Simulation summary

Compound, Space group, System, Functional, Result
SrSn2O3, Cmcm, -, r²SCAN, E_form -1.99 eV/atom
(110)-oriented Ni4Si surface, I4/m, 7.7 Å film, mBEEF, electronic density of states near the Fermi level (within about 0.2 eV) 1.171 states/eV per atom